Within vdW-DF2, a neutral O<sub>i</sub> center in La<sub>4</sub>SbP<sub>2</sub>Se in P2/m (supercell size: 32 atoms, reference: pure elements) (remark: doubtful: it includes the strain energy of another functional's geometry) is found to have a formation energy of -3.8 eV.
Within DFT-HSE06, a neutral Ba vacancy in BaFeRhP2 in I-4m2 (25-atom cell, from the pure elements) (remark: doubtful: it includes the strain energy of another functional's geometry) is found to have a formation energy of 2.6 eV.
A neutral Ga vacancy in La3Zn2Ga in Cmmm (24-atom cell, from the pure elements) was studied in r²SCAN+SOC (remark: doubtful: it includes the strain energy of another functional's geometry), where its formation energy equals 1.5 eV.
A neutral V<sub>Al</sub> center (5-fold site) in LaAg<sub>2</sub>Al<sub>2</sub> in P4/nmm (supercell size: 40 atoms, reference: pure elements) was studied in DFT-HSE06 (remark: doubtful: it includes the strain energy of another functional's geometry), where its formation energy equals 1.4 eV.